* Sn3ZnO4, sheet: DFT (PBEsol) CBM effective mass 0.67 m_0